Formula, System, Method, Remark, Result
methyl-functionalized amorphous SiO2 (model of SiOCH) with 2.8 Si-CH3/nm² and 1.4 OH/nm², "reaction CF3COOH → O2CCF3* + H* (opening one of the surface's Si-O bonds), 1.45 nm² supercell, gas pressure 10 Pa", transition-state theory on rev-vdW-DF2//r2SCAN+rVV10, this method missed its lab check on sticking probabilities; one patch of a glass that a learned potential made; the slab may have a lower form; with estimated vibrations, log10[k(250 °C)/s⁻¹] for the adsorbed precursor state reacting -2.7
amorphous HfO2 film surface with an areal OH density of 6.7/nm², "reaction [C6H6N]* + MoO2Cl2 → Cl* + [C6H6N]MoO2Cl at a full inhibitor layer of aniline (bound by aniline + OH* → C6H6N* + H2O; 4.2 per nm²), 1.19 nm² supercell, gas pressure 10 Pa", transition-state theory on HSE06-D3(BJ)//r2SCAN+rVV10, not checked against measurements; an unconfirmed saddle; one patch of a glass that a learned potential made; with estimated vibrations, log10[k(400 °C)/s⁻¹] for the adsorbed precursor state reacting 5.0
a-Si3N4 surface bearing 4.3 NH2 groups and 4.3 NH groups per nm², "reaction RuO4 → RuO4* (in which the surface's Si-N bond parts) at a full inhibitor layer of benzenethiol (bound by PhSH + NH2* → C6H5S* + NH3; 3.4 per nm²), 1.16 nm² supercell, gas pressure 10 Pa", transition-state theory on HSE06-D3(BJ)//r2SCAN+rVV10, "not checked against measurements; from a constrained structure, not a true saddle; its edge-sharing tetrahedra may be unusually reactive; one patch of a glass that a learned potential made; the slab has a lower form; with estimated vibrations", log10[k(250 °C)/s⁻¹] for the adsorbed precursor state reacting -10.9
amorphous Al2O3 film surface with an areal OH density of 7.2/nm², "reaction O-H* + Ru(tmm)(CO)3 → O-Ru(CO)3(tmm·H)* (Ru(tmm)(CO)3 = tricarbonyl(trimethylenemethane)ruthenium) at a full inhibitor layer of acetylacetone (enol) (bound by Hacac + OH* → C5H7O2* + H2O; 3.6 per nm²), 1.11 nm² supercell, gas pressure 10 Pa", transition-state theory on rev-vdW-DF2//r2SCAN+rVV10, "not checked against measurements; a higher saddle may lie on the way; a surface atom is drawn up, over an unknown barrier; an unconfirmed saddle; one patch of a glass that a learned potential made; the slab has a lower form; with estimated vibrations", log10[k(250 °C)/s⁻¹] for the adsorbed precursor state reacting -11.8
clean (110) facet of W, "reaction [S]* + AlMe2(OiPr) → Me* + [S]AlMe(OiPr)* (AlMe2(OiPr) = isopropoxodimethylaluminium) at a full inhibitor layer of butanethiol (bound by BuSH → C4H9* + S* + ½ H2; 2.7 per nm²), 1.48 nm² supercell, gas pressure 10 Pa", transition-state theory on optB88-vdW//r2SCAN+rVV10, not checked against measurements; an unconfirmed saddle; with estimated vibrations, log10[k(250 °C)/s⁻¹] for the adsorbed precursor state reacting 4.5